First-principles data

| crystal | case | functional | remark | result |
|---|---|---|---|---|
| MoO2Cl2* → MoOCl2* + O* on Mo(110) precovered with 6.2 O/nm² | 1.12 nm² cell | harmonic transition-state theory on optB88-vdW//rev-vdW-DF2 | the same calculation in rev-vdW-DF2 missed its lab check on clean surfaces' barriers; the layer rearranges into a higher form than its reference, and a lower one may exist; an adsorbed state may be short-lived | log10 of the reverse rate constant in s⁻¹ at 300 °C, per site at unit coverages 8.2 |
| reaction cyclo[CCCHCHCH]* → CHCHCHCC* on Al-terminated θ-CuAl2(001) | - | harmonic transition-state theory on r2SCAN+rVV10//rev-vdW-DF2 | the same calculation in rev-vdW-DF2 missed its lab check on barriers | log10(k_rev/s⁻¹) at 300 °C 4.0 |
| reaction H2* + Br* → HBr* + H* on N-terminated ε-TaN(10-11) | - | harmonic transition-state theory on r2SCAN+rVV10//rev-vdW-DF2 | the same calculation in rev-vdW-DF2 missed its lab check on barriers; the barrier may be too low, as DFT didn't follow the whole path; a reactant or product has no intact minimum | log10 of the reverse rate constant in s⁻¹ at 300 °C, per site at unit coverages 2.4 |
| reaction Ti(N(CH3)2)2Cl* + Al(CH3)3Cl* → Ti(N(CH3)2)2(CH3)Cl* + Al(CH3)2Cl* on Al-terminated Al3Ti(110) | - | harmonic transition-state theory on rev-vdW-DF2 | this method missed its lab check on barriers; an adsorbate has partly split | log10 of the reverse rate constant in s⁻¹ at 300 °C, per site at unit coverages 1.5 |
| elementary step CH3CCH* + * → CH3CC* + H* on tetragonal MoSi2(112) with Si termination | - | harmonic transition-state theory on r2SCAN+rVV10//rev-vdW-DF2 | the same calculation in rev-vdW-DF2 missed its lab check on barriers; the surface itself rearranges | log10 of the reverse rate constant in s⁻¹ at 300 °C, per site at unit coverages 2.2 |
| *CH3CH2CH3 → *CH3CHCH3 + *H on C54-TiSi2(111) (Si-terminated) | - | harmonic transition-state theory on RPBE//rev-vdW-DF2 | - | log10 of the reverse rate constant in s⁻¹ at 300 °C, per site at unit coverages 1.7; log10 of the probability of reaction per surface impingement from the gas at 300 °C -20.2 |
| dissociation step *Co(CO)3 → *Co(CO)2 + *CO on the (0001) facet of Co | - | harmonic transition-state theory on rev-vdW-DF2 | this method missed its lab check on barriers; the program warned about an electronic state | log10 of the reverse rate constant in s⁻¹ at 300 °C, per site at unit coverages 10.2 |
| splitting of surface-bound Si2Cl6 into 2 surface-bound SiCl3 fragments on silicon-terminated Mo3Si(110) | - | harmonic transition-state theory on RPBE//rev-vdW-DF2 | only an estimate, as no saddle converged | log10 of the reverse rate constant in s⁻¹ at 300 °C, per site at unit coverages -10.5; log10 of the probability of reaction per surface impingement from the gas at 300 °C -18.5 |
| the reaction AlCl2* → AlCl* + Cl* on W(110) | - | harmonic transition-state theory on r2SCAN+rVV10//rev-vdW-DF2 | the same calculation in rev-vdW-DF2 missed its lab check on barriers | log10 of the reverse rate constant in s⁻¹ at 300 °C, per site at unit coverages 6.0 |
| the reaction SiIN(CH3)2* → SiN(CH3)2* + I* on Si-terminated TaSi2(10-12) | - | harmonic transition-state theory on rev-vdW-DF2 | this method missed its lab check on barriers; the surface itself rearranges | log10 of the reverse rate constant in s⁻¹ at 300 °C, per site at unit coverages 4.7 |
| the reaction I2* → 2 I* on Al/Sc-terminated Al3Sc(111) | - | harmonic transition-state theory on r2SCAN+rVV10//rev-vdW-DF2 | the same calculation in rev-vdW-DF2 missed its lab check on barriers; no saddle, as the path falls straight to the products; a reactant or product has no intact minimum | log10 of the reverse rate constant in s⁻¹ at 300 °C, per site at unit coverages -8.4 |
| surface reaction Al(C2H5)3* + TiF4* → Al(C2H5)3F* + TiF3* on the Al-terminated γ-TiAl(110) surface | - | harmonic transition-state theory on rev-vdW-DF2 | this method missed its lab check on barriers; a lower minimum than the products' lies just after the saddle; only an estimate, as no saddle converged | log10 of the reverse rate constant in s⁻¹ at 300 °C, per site at unit coverages 8.9 |
| the reaction Rh(EtCp)(cod)* → Rh(cod)* + (EtCp)* on Rh(111) | cod: 1,5-cyclooctadiene | harmonic transition-state theory on RPBE//rev-vdW-DF2 | the path may rise further; only an estimate, as no saddle converged | log10 of the reverse rate constant in s⁻¹ at 300 °C, per site at unit coverages -6.2; log10 of the probability of reaction per surface impingement from the gas at 300 °C -15.0 |
| dissociation step *SiH3CH3 → *CH3 + *SiH3 on the (0001) facet of Ru | - | harmonic transition-state theory on optB88-vdW//rev-vdW-DF2 | the same calculation in rev-vdW-DF2 missed its lab check on barriers; it probably has a faster way to split; only an estimate, as no saddle converged; a reactant or product has no intact minimum | log10 of the reverse rate constant in s⁻¹ at 300 °C, per site at unit coverages 5.8 |
| reaction IrCp(CO)2* → IrCp(CO)* + CO* on Ir(211) | - | harmonic transition-state theory on RPBE//rev-vdW-DF2 | it probably has a faster way to split | log10 of the reverse rate constant in s⁻¹ at 300 °C, per site at unit coverages 4.7; log10 of the probability of reaction per surface impingement from the gas at 300 °C 0.0 |
| reaction Rh(CH3CH(CH2)CH3)F5* → Rh(CH3C(CH2)CH3)F5* + H* on Al/Rh-terminated RhAl(110) | - | harmonic transition-state theory on RPBE//rev-vdW-DF2 | only an estimate, as no saddle converged; a reactant or product has no intact minimum | log10 of the reverse rate constant in s⁻¹ at 300 °C, per site at unit coverages 0.1 |
| reaction Al(CH3CH(CH2)CH3)* + H* → Al* + CH3CH(CH3)CH3* on Al-terminated Al3Ta(110) | - | harmonic transition-state theory on r2SCAN+rVV10//rev-vdW-DF2 | the same calculation in rev-vdW-DF2 missed its lab check on barriers | log10 of the reverse rate constant in s⁻¹ at 300 °C, per site at unit coverages -4.6 |
| Hf(NH2)Cl2* → HfCl2* + NH2* on Hf/N-terminated HfN(100) | - | harmonic transition-state theory on r2SCAN+rVV10//rev-vdW-DF2 | the same calculation in rev-vdW-DF2 missed its lab check on barriers; the program warned about an electronic state | log10 of the reverse rate constant in s⁻¹ at 300 °C, per site at unit coverages 8.4 |
| the reaction CCCC* → CCC* + C* on Al/Co-terminated CoAl(110) | - | harmonic transition-state theory on optB88-vdW//rev-vdW-DF2 | the same calculation in rev-vdW-DF2 missed its lab check on barriers; the program warned about an electronic state | log10 of the reverse rate constant in s⁻¹ at 300 °C, per site at unit coverages 0.3 |
| reaction Al(CH3CH(CH2)CH3)2(EtCp)* → Al(CH3CH(CH2)CH3)(EtCp)* + CH3CH(CH2)CH3* on Al/Ni-terminated NiAl(110) | - | harmonic transition-state theory on RPBE//rev-vdW-DF2 | - | log10 of the reverse rate constant in s⁻¹ at 300 °C, per site at unit coverages 6.3; log10 of the probability of reaction per surface impingement from the gas at 300 °C -16.6 |
| surface step SiIOC(CH3)(CHC(CH3)(O))* → acac* + SiI* on the Co/Si-terminated CoSi(100) surface | acac: acetylacetonate | harmonic transition-state theory on rev-vdW-DF2 | this method missed its lab check on barriers; the saddle has no imaginary mode on a rigid slab; close to its periodic image, so may depend on the cell's size; the barrier may be too low, as DFT didn't follow the whole path | log10 of the reverse rate constant in s⁻¹ at 300 °C, per site at unit coverages 6.4 |
| dissociation of SiCl2I2* into SiClI2* and Cl* on the Si-terminated TiSi(210) surface (lattice parameters b < c < a) | - | harmonic transition-state theory on r2SCAN+rVV10//rev-vdW-DF2 | the same calculation in rev-vdW-DF2 missed its lab check on barriers; it probably has a faster way to split; no saddle was found on the path | log10 of the reverse rate constant in s⁻¹ at 300 °C, per site at unit coverages 3.6; log10 of the probability of reaction per surface impingement from the gas at 300 °C 0.0 |
| step in which adsorbed NiCl2 and adsorbed SiCl3 react to give adsorbed NiCl and adsorbed SiCl4 on Si-terminated NiSi2(111) | - | harmonic transition-state theory on r2SCAN+rVV10//rev-vdW-DF2 | the same calculation in rev-vdW-DF2 missed its lab check on barriers; only an estimate, as no saddle converged; further bonds break past the saddle | log10 of the reverse rate constant in s⁻¹ at 300 °C, per site at unit coverages 6.7 |
| reaction Ni(iPr-dad)2* → Ni(CH3CH(CH3)NCHCHNC(CH3)CH3)(iPr-dad)* + H* on Ni/Si-terminated NiSi(111) precovered with 13.0 Si per nm² | 1.54 nm² cell, iPr-dad: 1,4-diisopropyl-1,4-diazabutadiene | harmonic transition-state theory on r2SCAN+rVV10//rev-vdW-DF2 | the same calculation in rev-vdW-DF2 missed its lab check on clean surfaces' barriers; the surface itself rearranges; the search may have missed a lower arrangement of the layer | log10 of the reverse rate constant in s⁻¹ at 300 °C, per site at unit coverages -6.9 |
| the reaction HCl* + O* → OH* + Cl* on Si-terminated PtSi(011) (axes b < a < c) | - | harmonic transition-state theory on optB88-vdW//rev-vdW-DF2 | the same calculation in rev-vdW-DF2 missed its lab check on barriers; no saddle, as the path falls straight to the products | log10 of the reverse rate constant in s⁻¹ at 300 °C, per site at unit coverages -5.4 |
| Si2H6* + Cl* -> SiH3SiH2* + HCl* step on the Si-terminated CoSi2(111) slab | - | harmonic transition-state theory on rev-vdW-DF2 | this method missed its lab check on barriers; a bond is so stretched that an adsorbate may be little more than its pieces; DFT didn't follow the whole path | log10 of the reverse rate constant in s⁻¹ at 300 °C, per site at unit coverages 2.6 |
| SiFI2* dissociation to SiFI* + I* on Si-terminated RhSi(011), a MnP-type structure indexed with b < a < c | - | harmonic transition-state theory on RPBE//rev-vdW-DF2 | no saddle was found on the path | log10 of the reverse rate constant in s⁻¹ at 300 °C, per site at unit coverages 10.2 |
| reaction SiH2F2(a) → SiH2F(a) + F(a) on IrSi(011), Si termination, b < a < c axis convention | - | harmonic transition-state theory on RPBE//rev-vdW-DF2 | the path may rise further; only an estimate, as no saddle converged | log10 of the reverse rate constant in s⁻¹ at 300 °C, per site at unit coverages -5.4; log10 of the probability of reaction per surface impingement from the gas at 300 °C -11.6 |
| the reaction Nb(Cp)* → Nb* + (Cp)* on Si-terminated NbSi2(10-12) | - | harmonic transition-state theory on optB88-vdW//rev-vdW-DF2 | the same calculation in rev-vdW-DF2 missed its lab check on barriers; the surface itself rearranges; a much lower path may exist; DFT didn't follow the whole path | log10 of the reverse rate constant in s⁻¹ at 300 °C, per site at unit coverages 5.4 |
| the reaction Si3H8* + Br* → SiH3SiH2SiH2* + HBr* on Si-terminated ZrSi2(021) (axes c < a < b) | - | harmonic transition-state theory on rev-vdW-DF2 | this method missed its lab check on barriers | log10 of the reverse rate constant in s⁻¹ at 300 °C, per site at unit coverages 3.3 |
| reaction HI* → H* + I* on Sc/Si-terminated ScSi(010) (axes c < a < b) | - | harmonic transition-state theory on optB88-vdW//rev-vdW-DF2 | the same calculation in rev-vdW-DF2 missed its lab check on barriers; the program warned about an electronic state; the saddle is mainly another motion than the bond's breaking | log10 of the reverse rate constant in s⁻¹ at 300 °C, per site at unit coverages -9.4 |
| elementary step WOF4* + * → WF4* + O* on tetragonal WSi2(112) with Si termination | - | harmonic transition-state theory on RPBE//rev-vdW-DF2 | the surface itself rearranges; a lower path, on which other bonds change too, may exist; only an estimate, as no saddle converged | log10 of the reverse rate constant in s⁻¹ at 300 °C, per site at unit coverages -4.6 |